CH3CHCH2 adsorbed on Mo(111) by rev-vdW-DF2 -> ΔZPVE on adsorption -0.04 eV, net atoms-in-molecules (AIM) charge of the adsorbate -0.74 e, ΔΦ upon adsorption (1 adsorbate per 1.2 nm²) -0.31 eV, ω_max of the adsorbate (harmonic) 2985 cm-1
CpH adsorbed on Al-terminated Al3Ta(110) by rev-vdW-DF2 -> ΔZPVE on adsorption 0.02 eV, net atoms-in-molecules (AIM) charge of the adsorbate -1.01 e, ΔΦ upon adsorption (1 adsorbate per 1.4 nm²) 0.05 eV, ω_max of the adsorbate (harmonic) 3108 cm-1
Al(N(CH3)2)2(acetylacetonate) adsorbed on NiAl(110) with mixed Al–Ni termination, acac: acetylacetonate by rev-vdW-DF2 -> ΔZPVE on adsorption 0.06 eV, net atoms-in-molecules (AIM) charge of the adsorbate -0.32 e, ΔΦ upon adsorption (1 adsorbate per 1.64 nm²) -1.48 eV, ω_max of the adsorbate (harmonic) 3123 cm-1
SiI3N(CH3)2(ads) on Mo5Si3(110) with Si termination by rev-vdW-DF2 -> ΔZPVE on adsorption 0 eV, net atoms-in-molecules (AIM) charge of the adsorbate -0.02 e, ΔΦ upon adsorption (1 adsorbate per 1.01 nm²) -0.76 eV, ω_max of the adsorbate (harmonic) 3034 cm-1
Rh(cod)Cp adsorbed on Rh(211), cod: 1,5-cyclooctadiene by rev-vdW-DF2 -> ΔZPVE on adsorption -0.17 eV, net atoms-in-molecules (AIM) charge of the adsorbate -0.20 e, ΔΦ upon adsorption (1 adsorbate per 1.78 nm²) -0.88 eV, ω_max of the adsorbate (harmonic) 3045 cm-1
adsorbed AlI3 on Al/Ir-terminated IrAl(110) by rev-vdW-DF2 -> ΔZPVE on adsorption 0.01 eV, net atoms-in-molecules (AIM) charge of the adsorbate 0.40 e, ΔΦ upon adsorption (1 adsorbate per 1.02 nm²) 0.05 eV, ω_max of the adsorbate (harmonic) 411 cm-1
RuO2 on the (10-15) surface of ruthenium by rev-vdW-DF2 -> ΔZPVE on adsorption 0.04 eV, net atoms-in-molecules (AIM) charge of the adsorbate -1.02 e, ΔΦ upon adsorption (1 adsorbate per 1.35 nm²) 0.23 eV, ω_max of the adsorbate (harmonic) 615 cm-1
AlCp adsorbed on Al/Sc-terminated Al3Sc(111) by rev-vdW-DF2 -> ΔZPVE on adsorption 0.03 eV, net atoms-in-molecules (AIM) charge of the adsorbate 0.03 e, ΔΦ upon adsorption (1 adsorbate per 1.16 nm²) -0.46 eV, ω_max of the adsorbate (harmonic) 3152 cm-1